Calculated properties

compound  space group  system  method  remark  result  experimental value
NiCuIn  P3m1  -  PBEsol  -  atomic volume 14.6 Å^3/atom  -
rhombohedral ordered LaGa$_{0.5}$Al$_{0.5}$O$_{3}$  R$\bar{3}$  -  GW (G0W0@PBE)  -  calculated band gap 6.48 eV  -
SrRuO3  Cmcm  -  LDA  -  formation energy per atom -2.19 eV/atom  -
hexagonal TiAl  P$\bar{6}$m2  -  PBEsol  -  near-Fermi-level density of states (DOS, window half-width ≈ 0.2 eV) 1.251 states/eV per atom; Fermi velocity averaged over the Fermi surface 2.965 10⁵ m/s  -
trigonal Na$_{2}$ThN$_{2}$  P$\bar{3}$  at 6 GPa  r2SCAN  -  hole effective mass (harmonic mean over directions) 1.069 m₀  -
Cd4S3Se  P3m1  -  HSE06@PBE  -  calculated band gap 1.64 eV  -
orthorhombic InGa$_{2}$P$_{3}$  Cmc2$_{1}$  +2% uniaxial strain along [100]  PBE  -  electron band mass 0.08 m₀  -
CdAuAlS4  R3m  -  MACE-MPA-0 (machine-learned potential)  doubtful: it relaxed to a cell whose proportions differ from the given one's by over 8%  lowest zone-center optical phonon frequency (negative if imaginary) 31.50 cm⁻¹  -
monoclinic Ru₂Pt₂GeSi₃  No. 6  -3% isotropic strain within the (001) plane  r2SCAN  -  atomic volume 14.0 Å^3/atom  -
HfSnS4  P-3m1  at 2 GPa  LDA  -  calculated band gap 0.45 eV  -
tetragonal MnFe$_{2}$Pd$_{4}$Ni$_{5}$  P4mm  -  PBEsol  -  atomic volume 12.3 Å^3/atom  -
rock-salt NaF  Fm-3m  -  GW (G0W0@LDA)  -  calculated minimum direct band gap 10.73 eV  band gap = 11.5 eV (approximate)